DFT results

LDA run on NaCd4As3(11-20) surface (space group R-3m, rhombohedral), film thickness 11.1 Å finished: computed bandgap = 0.00 eV
r2SCAN run on Y6GaAs2Se3 (space group C2/m, monoclinic), neutral native gallium interstitial, supercell of 36 atoms finished: DOS near E_F (about ±0.4 eV) = 0.310 states/eV per atom
PBEsol run on Np2NSb(11-20) surface (space group R-3m, rhombohedral), film thickness 6.7 Å finished: surface energy γ = 1.25 J/m2
HSE06 run on RbScF2Cl2 (space group P4/mmm, tetragonal), neutral chlorine monovacancy, supercell of 24 atoms finished: computed largest eigenvalue gap in the neighborhood of the Fermi level = 4.625 eV, computed energy gap between occupied and unoccupied states = 1.319 eV, net spin magnetization integrated over the cell = 1 μB, largest atomic spin magnetic moment = 0.362 μB
r2SCAN run on SrCaGe(110) surface (space group F-43m, cubic), film thickness 5.2 Å finished: electron affinity (EA) = 2.45 eV
HSE06 run on Hf2Mn3Ge (space group R-3m, rhombohedral), neutral manganese monovacancy, vs. pure elements, 24 atoms/cell (remark: doubtful: it includes the strain energy of another functional's geometry) finished: energy of formation = 0.54 eV
TM run on PdTe2 (space group P-3m1), Re substituting for Pd, 1 in 9 (remark: doubtful: it includes the strain energy of another functional's geometry) finished: substitution energy E_sub = 1.93 eV
HSE06 run on SrIr2As2 (space group I4/mmm, tetragonal), tin substituting for arsenic, 1/10 substitution finished: substitution energy E_sub = 0.60 eV